Li2BiAsF12 (P-1, no. 2), [001] axis strained uniaxially by +1%
functional: vdW-DF
conduction-band effective mass: 2.08 m_0

Ba2ZrTiO6 (P4/mmm, no. 123)
functional: optB88-vdW
conduction-band effective mass: 0.66 m_0

Pb3ZrTi2O9 (Cmmm)
functional: revPBE
remark: doubtful
conduction-band effective mass: 0.75 m_0

Ba4InNbO8 (C2/m, no. 12), at a pressure of 3 GPa
functional: GLLB-SC
remark: doubtful
conduction-band effective mass: 2.05 m_0

ordered Si0.5Ge0.5 (I-4m2, no. 119), -0.8% isotropic strain within the (001) plane
functional: GFN1-xTB (tight binding)
remark: doubtful: the gap is so narrow that the bands may be inverted
conduction-band effective mass: 0.32 m_0

ZrCl4 (P2/c)
functional: DFT-LDA
remark: doubtful
conduction-band effective mass: 2.25 m_0

Ca2BiNbO6 (Amm2, no. 38), keeping the Sr2BiNbO6 lattice
functional: AM05
conduction-band effective mass: 1.11 m_0

Sn2Ge2STe3 (Cm, no. 8)
functional: revPBE
remark: doubtful
conduction-band effective mass: 0.34 m_0

In2GaAl3N6 (P31m)
functional: r2SCAN meta-GGA
conduction-band effective mass: 0.20 m_0

MgCd2STe2 (Imm2, no. 44)
functional: DFT-LDA
conduction-band effective mass: 0.11 m_0

CsRbSnBr3I3 (C2, no. 5)
functional: DFT (PBE)
conduction-band effective mass: 0.42 m_0

SnSiO4 (P21)
functional: DFT (PBEsol)
conduction-band effective mass: 0.59 m_0

CdZn2Te3 (C2221), +2.25% biaxial strain in the (100) plane, other dimensions held
functional: GLLB-SC
conduction-band effective mass: 0.08 m_0

Na2PtH4 (I4/mmm, no. 139)
functional: DFT (PBE)
conduction-band effective mass: 0.51 m_0

GaAl3O6 (R3)
functional: DFT (PBEsol)
conduction-band effective mass: 0.38 m_0

ordered In0.25Ga0.75S (P3m1, no. 156)
functional: DFT-LDA
conduction-band effective mass: 0.17 m_0

ordered In0.5Sc0.5N (P3m1, no. 156), [1-100] axis strained uniaxially by -1%
functional: DFT (PBEsol)
conduction-band effective mass: 0.20 m_0

α-BiBO (C2, no. 5), +1.5% isotropic strain within the (100) plane
functional: mBJ
conduction-band effective mass: 1.25 m_0

PbSi5C6 (P3m1, no. 156)
functional: r2SCAN+D3(BJ)
conduction-band effective mass: 0.41 m_0

ZnSn3O4 (P4mm, no. 99), keeping the CdSn3O4 lattice
functional: PBE+D3(BJ)
conduction-band effective mass: 0.49 m_0

In6GaAlN8 (P3m1), +1.5% biaxial strain in the (0001) plane
functional: DFT-LDA
conduction-band effective mass: 0.06 m_0

ZnSnO2 (P4mm, no. 99)
functional: LDA+U
remark: doubtful
conduction-band effective mass: 0.32 m_0

Ag3PO4 (C2/c), -1% biaxial strain in the (010) plane
functional: DFT-LDA
conduction-band effective mass: 0.60 m_0

KBaZrNbO6 (F-43m)
functional: r2SCAN meta-GGA
conduction-band effective mass: 0.52 m_0